Calculated properties

At the HSE06 ΔSCF on r2SCAN+rVV10 geometries level, a C atom (bonded to 2 H, N and C; one of 4 alike) of intact adsorbed Zr(NEtMe)4 on a-Al2O3 (7.2 OH/nm²) (θ = 0.45 nm⁻²) (remark: not checked against measurements; one small patch, and a learned potential made the glass; the surface is metastable, as it has a lower form; at best metastable, as a reacted form is lower; a bond of the surface opens) shows a core-level C 1s binding-energy shift (relative to C bonded to 2 H, N and C in gaseous Zr(NEtMe)4) of -0.04 eV.
According to binary-encounter-Bethe (BEB) theory on G0W0 levels//ωB97X-D3(BJ), gaseous AlMe(NHMe) (name: methyl(methylamido)aluminium) (remark: not checked against measurements) has an electron energy at the peak of the ionization cross section of 66 eV.
At the r2SCAN level, an O atom (bonded to 1 In and 2 Zn; 3.26 Å from the defect) at interstitial H (charge +1; as a hydroxyl; nearest metals Zn at 2.4 Å, In at 2.6 Å, Zn at 2.8 Å, In at 2.9 Å and In at 2.9 Å) in amorphous In-Zn mixed oxide with a molar In-to-Zn ratio of 2:1 (remark: not checked against measurements; a learned potential made the glass; without the cell's charged background, about 0.2 eV higher per unit of positive charge; with the core hole its sign may differ) shows an initial-state O 1s binding-energy shift (relative to its element's mean in the defect-free film) of -0.10 eV and an initial-state O 1s binding-energy shift (relative to the same atom without the defect) of 0.15 eV.
According to HSE06-D3(BJ)//r2SCAN+rVV10 with a ωB97M-V cluster correction, the reaction N-H* + SiH2Me2 → N-SiHMe2* + H2 (first ligand exchange) on β-Si3N4(0001) with 6.0 NH2 and 6.0 NH per nm² (1.50 nm² cell) (remark: not checked against measurements) has an adsorption energy before reaction (negative if bound) of -0.39 eV, a reaction energy (from the separated reactants to the separated products) of -0.78 eV, a reaction energy (from the separated reactants to the adsorbed products, before desorption) of -0.85 eV and a desorption energy of the gaseous product of 0.07 eV.
According to r2SCAN+rVV10, Ba/W co-doped tetragonal Hf0.5Zr0.5O2 (P42/nmc) with 6.25% Ba and 6.25% W on the cation sites (0 GPa, Hf14Zr14Ba2W2O64 quasirandom supercell, single configuration) (remark: the tetragonal cell is distorted, and is tetragonal only on average) has a density of 8.184 g/cm³ and an effective polar phonon frequency of 223 cm-1.
According to r2SCAN, polar orthorhombic Hf0.5Zr0.5O2 (space group 29) with cation-site Zn at 3.12% and compensating O vacancies on 1.56% of the O sublattice ((001)-oriented film at 0% biaxial strain, single Zr16Hf15ZnO63 special quasirandom structure, lowest unconstrained polarization-switching path found for 32 formula units) (remark: not checked against measurements; the path passes a structure below both polar states) has a switching barrier of 35.2 meV per formula unit.
At the r2SCAN+rVV10//rev-vdW-DF2 level, SiH3CH3 on the Si-terminated (112) surface of tetragonal MoSi2 bearing 6.5 CH3 species per nm² (cell cross-section 1.24 nm^2) (remark: the same calculation in rev-vdW-DF2 missed its lab check on clean surfaces; the surface itself rearranges; the layer rearranges into a lower form than its reference; may include a further rebuilding of the surface) shows an adsorption energy (negative if bound) of -0.24 eV and a change in adsorption energy from the clean surface (positive if weaker) of 0.08 eV.
At the r2SCAN + T-matrix and Boltzmann transport level, a Ce dopant on a Ga site in GaN (charge state +1, free-carrier scattering neglected, defect concentration 1 × 10²⁰ cm⁻³, directionally averaged) (remark: this method missed its lab check on dopants that give free carriers; the defect's scattering is probably a little low) shows a lattice thermal conductivity at 300 K (with only the defect's force-constant change) of 103 W/(m K).
At the HSE06 level, a regular Si–O bond near the interface of a HfO2/SiO2/Si0.75Ge0.25(001) stack (Si0.75Ge0.25 strained to Si) (0.5 Å into the amorphous SiO2 from interface 1, the upper (001) face of Si0.75Ge0.25 against SiO2, total charge 0, reaction: Si-O + NH3 → Si-NH2 + H-O) (remark: one path at one site in one model; the molecule starts bonded to another atom; may include a change elsewhere in the stack; the products have a lower arrangement; not checked against measurements) shows a reaction energy (final less initial state) of 2.49 eV.
According to PBEsol on rescaled r2SCAN geometries, interstitial C paired with Ti substituting for Rh in Rh (Fm-3m, #225) (supercell of 108 sites, pair distance 3.36 Å, 3 shared host neighbours, C with 6 neighbouring Rh) (remark: not checked against measurements) has a binding energy (positive if they attract) of 0.103 eV.
At the HSE06 level, a pair made of a Ti dopant on an Al site and an O dopant on a N site in AlN (charge 0, spin 1, about Cs symmetry, nucleus: Al with 4 N at 1.84 to 1.91 Å, 3.15 Å from the atom with the most spin, mean of 2 alike) (remark: the isotropic part lacks core polarization) shows an isotropic ²⁷Al hyperfine coupling a of 6.66 MHz and an axial ²⁷Al hyperfine coupling b (A∥ = a + 2b) of 0.67 MHz.
At the RPBE//rev-vdW-DF2 level, *Mo(PF3)6 → *Mo(PF3)5 + *PF3 on β-Mo2N(001) (Mo/N-terminated) (remark: a lower path, on which other bonds change too, may exist; only an estimate, as no saddle converged; further bonds break past the saddle; the reactant is unbound in this method, so this means little) shows an activation barrier from the adsorbed reactant of 1.93 eV.